Computed values

r²SCAN+D3(BJ) gives TiV2Se6 (C2/m) a DOS within ~0.2 eV of EF of 0.297 states/eV per atom, a DOS spin polarization near EF of 63.38 % and a largest local spin magnetic moment μ_spin of 1.346 μ_B.
MS0 gives V2MoCr (Fm-3m) a DOS within ~0.2 eV of EF of 0.779 states/eV per atom and an average electron speed at the Fermi level of 5.420 10⁵ m/s.
HSE06 predicts that the Na_Al defect in NiAs-type AlP (P63/mmc) (1 in every 24 substituted) (remark: doubtful) has a DOS within ~0.4 eV of EF of 0.200 states/eV per atom.
PBEsol predicts that Ba2MgF6 (P-3m1) has a calculated direct band gap of 7.572 eV.
DD-r²SCANH+SOC gives W2MoTe6 (P3m1) a calculated widest band gap in the vicinity of the Fermi level of 0.903 eV and a calculated HOMO-LUMO gap of 0.903 eV.
r2SCAN gives the As_Ge defect (site 2 of 13) in Ge13SiC2 (P1) (1 in every 26 substituted) an a-axis length of 3.961 Å, a cell length b of 6.516 Å, a unit-cell parameter c of 12.98 Å, a mean dopant–neighbour distance over the 2 closest atoms of 2.268 Å and a ΔV_atom/V_atom of 2.564 %.
LDA gives Zr2TaTe6 (C2/m) (remark: doubtful: it includes the strain energy of another functional's geometry) an enthalpy of formation of -0.66 eV/atom.
PET-OMAD-S (machine-learned potential) predicts that Ga4Al4N7As (Cm) has an enthalpy of formation of -0.77 eV/atom.
mBEEF predicts that CaTa3O8 (Cm) (remark: doubtful: it includes the strain energy of another functional's geometry) has an enthalpy of formation of -3.01 eV/atom.
HSE06 predicts that the neutral Co_Ti defect (site 1 of 3) in Ti5Co6Ni (C2/m) (24-atom host supercell) has a DOS within ~0.4 eV of EF of 0.292 states/eV per atom, a DOS spin polarization near EF of 47.07 %, a net spin magnetic moment per cell of 13.24 μ_B and a largest local spin magnetic moment μ_spin of 2.272 μ_B.
HSE06 gives a thin (100)-oriented layer of LaCoPO (thickness ≈ 10 Å, Y substituted for the outermost La) a calculated Eg of 0.00 eV.
r2SCAN predicts that Rh3Co3Al2 (Pm) (remark: doubtful: the cell isn't fully relaxed) has a net spin moment of 0.81 μ_B/atom.